We ran r2SCAN meta-GGA on Y3Mg3CuZnAl (P-6) and found that its volume-specific absorption cross-section σ_abs/V of a small sphere in H₂O (400–700 nm) is 24 μm²/μm³ and its volume-specific absorption cross-section σ_abs/V of a small sphere in H₂O (700–1350 nm) is 5.1 μm²/μm³.
When Mg5Pd3Ag (P63/mcm) is calculated with r2SCAN meta-GGA, the volume-specific absorption cross-section σ_abs/V of a small sphere in H₂O (400–700 nm) is 29 μm²/μm³ and the volume-specific absorption cross-section σ_abs/V of a small sphere in H₂O (700–1350 nm) is 1.9 μm²/μm³.
We ran r2SCAN meta-GGA on cubic copper(I) arsenide and found that its volume-specific absorption cross-section σ_abs/V of a small sphere in H₂O (400–700 nm) is 17 μm²/μm³ and its volume-specific absorption cross-section σ_abs/V of a small sphere in H₂O (700–1350 nm) is 5.1 μm²/μm³.
We ran r²SCAN+rVV10 on Y4PtTe3 (Cmmm) and found that its volume-specific absorption cross-section σ_abs/V of a small sphere in H₂O (400–700 nm) is 11 μm²/μm³ and its volume-specific absorption cross-section σ_abs/V of a small sphere in H₂O (700–1350 nm) is 14 μm²/μm³.
We ran r2SCAN meta-GGA on IrHgIn3 (Pm-3m) and found that its volume-specific absorption cross-section σ_abs/V of a small sphere in H₂O (400–700 nm) is 8.9 μm²/μm³ and its volume-specific absorption cross-section σ_abs/V of a small sphere in H₂O (700–1350 nm) is 2.1 μm²/μm³.
We ran r2SCAN meta-GGA on Ni3PdAl4 (P4/mmm) and found that its volume-specific absorption cross-section σ_abs/V of a small sphere in H₂O (400–700 nm) is 20 μm²/μm³ and its volume-specific absorption cross-section σ_abs/V of a small sphere in H₂O (700–1350 nm) is 8.6 μm²/μm³.
When SrLaIn6 (P4/mmm) is calculated with r2SCAN meta-GGA, the volume-specific absorption cross-section σ_abs/V of a small sphere in H₂O (400–700 nm) is 16 μm²/μm³ and the volume-specific absorption cross-section σ_abs/V of a small sphere in H₂O (700–1350 nm) is 2.6 μm²/μm³.
We ran r2SCAN meta-GGA on V5B2As (I4/mcm) and found that its volume-specific absorption cross-section σ_abs/V of a small sphere in H₂O (400–700 nm) is 13 μm²/μm³ and its volume-specific absorption cross-section σ_abs/V of a small sphere in H₂O (700–1350 nm) is 4.5 μm²/μm³.
We ran r2SCAN meta-GGA on Y2MnCuC (P4/mmm) and found that its volume-specific absorption cross-section σ_abs/V of a small sphere in H₂O (400–700 nm) is 19 μm²/μm³ and its volume-specific absorption cross-section σ_abs/V of a small sphere in H₂O (700–1350 nm) is 8.6 μm²/μm³.
When BaCa2Zn2Si2 (R-3m) is calculated with r2SCAN meta-GGA, the volume-specific absorption cross-section σ_abs/V of a small sphere in H₂O (400–700 nm) is 11 μm²/μm³ and the volume-specific absorption cross-section σ_abs/V of a small sphere in H₂O (700–1350 nm) is 6.4 μm²/μm³.
When Ag9In2Sn (P4/mmm) is calculated with r2SCAN meta-GGA, the volume-specific absorption cross-section σ_abs/V of a small sphere in H₂O (400–700 nm) is 20 μm²/μm³ and the volume-specific absorption cross-section σ_abs/V of a small sphere in H₂O (700–1350 nm) is 1.5 μm²/μm³.
We ran r2SCAN meta-GGA on SrPd2Ga5 (Immm) and found that its volume-specific absorption cross-section σ_abs/V of a small sphere in H₂O (400–700 nm) is 18 μm²/μm³ and its volume-specific absorption cross-section σ_abs/V of a small sphere in H₂O (700–1350 nm) is 3.7 μm²/μm³.
When La3CSb (Pm-3m) is calculated with r²SCAN+rVV10, the volume-specific absorption cross-section σ_abs/V of a small sphere in H₂O (400–700 nm) is 14 μm²/μm³ and the volume-specific absorption cross-section σ_abs/V of a small sphere in H₂O (700–1350 nm) is 14 μm²/μm³.
We ran r2SCAN meta-GGA on Sc2ZrCu4Si4 (Immm) and found that its volume-specific absorption cross-section σ_abs/V of a small sphere in H₂O (400–700 nm) is 12 μm²/μm³ and its volume-specific absorption cross-section σ_abs/V of a small sphere in H₂O (700–1350 nm) is 5.5 μm²/μm³.
We ran r2SCAN meta-GGA on Ta3NbRu (C2/m) and found that its volume-specific absorption cross-section σ_abs/V of a small sphere in H₂O (400–700 nm) is 12 μm²/μm³ and its volume-specific absorption cross-section σ_abs/V of a small sphere in H₂O (700–1350 nm) is 3.4 μm²/μm³.
We ran r2SCAN meta-GGA on VRh2Zn (Fm-3m) and found that its volume-specific absorption cross-section σ_abs/V of a small sphere in H₂O (400–700 nm) is 7.5 μm²/μm³ and its volume-specific absorption cross-section σ_abs/V of a small sphere in H₂O (700–1350 nm) is 3.9 μm²/μm³.
We ran r2SCAN meta-GGA on Mg4PdIn3 (P4/mmm) and found that its volume-specific absorption cross-section σ_abs/V of a small sphere in H₂O (400–700 nm) is 9.2 μm²/μm³ and its volume-specific absorption cross-section σ_abs/V of a small sphere in H₂O (700–1350 nm) is 1.6 μm²/μm³.
When VAl2 (I41/amd) is calculated with r2SCAN meta-GGA, the volume-specific absorption cross-section σ_abs/V of a small sphere in H₂O (400–700 nm) is 15 μm²/μm³ and the volume-specific absorption cross-section σ_abs/V of a small sphere in H₂O (700–1350 nm) is 5.8 μm²/μm³.
We ran r2SCAN meta-GGA on CaYAgSn (F-43m) and found that its volume-specific absorption cross-section σ_abs/V of a small sphere in H₂O (400–700 nm) is 16 μm²/μm³ and its volume-specific absorption cross-section σ_abs/V of a small sphere in H₂O (700–1350 nm) is 6.8 μm²/μm³.
We ran r2SCAN meta-GGA on Pd4InBi (C2/m) and found that its volume-specific absorption cross-section σ_abs/V of a small sphere in H₂O (400–700 nm) is 23 μm²/μm³ and its volume-specific absorption cross-section σ_abs/V of a small sphere in H₂O (700–1350 nm) is 4.4 μm²/μm³.
When CaMgAg (C2/m) is calculated with r2SCAN meta-GGA, the volume-specific absorption cross-section σ_abs/V of a small sphere in H₂O (400–700 nm) is 32 μm²/μm³ and the volume-specific absorption cross-section σ_abs/V of a small sphere in H₂O (700–1350 nm) is 3.2 μm²/μm³.
We ran r2SCAN meta-GGA on Ti3ReRh2 (P4/mmm) and found that its volume-specific absorption cross-section σ_abs/V of a small sphere in H₂O (400–700 nm) is 9.6 μm²/μm³ and its volume-specific absorption cross-section σ_abs/V of a small sphere in H₂O (700–1350 nm) is 4.0 μm²/μm³.
When Ca2PtGe3 (Cm) is calculated with r2SCAN meta-GGA, the volume-specific absorption cross-section σ_abs/V of a small sphere in H₂O (400–700 nm) is 13 μm²/μm³ and the volume-specific absorption cross-section σ_abs/V of a small sphere in H₂O (700–1350 nm) is 4.8 μm²/μm³.
We ran r2SCAN meta-GGA on Mg5Pt3 (C2/m) and found that its volume-specific absorption cross-section σ_abs/V of a small sphere in H₂O (400–700 nm) is 23 μm²/μm³ and its volume-specific absorption cross-section σ_abs/V of a small sphere in H₂O (700–1350 nm) is 3.7 μm²/μm³.